Computed values

InP(100)-(2×2), ending in P dimers with one H each, etch step *In + *PH + HCl(g) + H2O(g) → *In-Cl + *PH-H + H2O(g) (HCl splitting its H-Cl bond over In and PH, with H2O as the proton's relay), 1.39 nm² cell by HSE06-D3(BJ)//r²SCAN+rVV10 (remark: not checked against measurements) => ΔE_co-ads of the two molecules prior to reaction (negative means binding) -0.91 eV, reaction energy ΔE = E(separated products) − E(separated reactants) -0.95 eV, energy of the adsorbed products relative to the separated reactants, before desorption -1.12 eV, energy change on desorption of the gaseous product 0.17 eV
gaseous SF4, name: sulfur tetrafluoride by binary-encounter-Bethe (BEB) theory on Hartree-Fock orbitals with an ωB97M-V threshold (remark: not checked against measurements) => electron-impact total ionization cross section (TICS) at 15 eV 0.112 Å², electron-impact total ionization cross section (TICS) at 20 eV 0.494 Å², electron-impact total ionization cross section (TICS) at 30 eV 2.22 Å², electron-impact total ionization cross section (TICS) at 50 eV 4.48 Å², electron-impact total ionization cross section (TICS) at 70 eV 5.55 Å², electron-impact total ionization cross section (TICS) at 100 eV 6.12 Å²
amorphous Al2O3 surface with an OH density of 7.2 nm⁻², reaction O-H* + BuCCH → O-(BuCCH·H)* (BuCCH = 1-hexyne), 1.11 nm² of surface per supercell by r²SCAN+rVV10 (remark: this method missed its lab check on barriers; includes a surface proton's move; one patch of a glass that a learned potential made; other bonds change too; the slab has a lower form) => surface reaction barrier starting from the adsorbed state 1.40 eV
LuNi in Pnma, r²SCAN geometry, b < c < a setting by r²SCAN+SOC => ⟨v_F⟩ 4.51 ×10⁵ m/s
elementary step SiH3I* + * → SiH3* + I* on NbSi2(10-12) with Si termination by harmonic transition-state theory on RPBE//rev-vdW-DF2 (remark: it probably has a faster way to split; the reactant is unbound in this method, so this means little) => log10 of the rate constant of the forward reaction in s⁻¹ at 200 °C 9.0, log10 of the rate constant of the forward reaction in s⁻¹ at 300 °C 9.6, log10 of the rate constant of the forward reaction in s⁻¹ at 400 °C 10.0
gaseous V(NMe2)3, name: tris(dimethylamido)vanadium by ωB97M-V//ωB97X-D3(BJ) (remark: the singlet is spin-contaminated, so the true gap is probably about twice this) => electronic energy of the singlet state with respect to the triplet state 0.44 eV
gaseous NiCl2(py), py: pyridine by PBE0-D3(BJ) => energy of the broken-symmetry singlet relative to the triplet 45.8 kJ mol⁻¹
α-cristobalite SiO2(101) surface with 4.9 single silanols/nm², etch step (*O)3SiBr + HF(g) + H2O(g) → (*O)2SiBrF + *OH + H2O(g) (HF breaking the Si-O back bond, with H2O as the proton's relay), simulation box with 1.63 nm² in-plane area by rev-vdW-DF2//r²SCAN+rVV10 (remark: r2SCAN+rVV10 missed its lab check on barriers; a better way to the gas may need less) => overall activation energy (maximum energy rise from any state to any later state, desorption included) 2.03 eV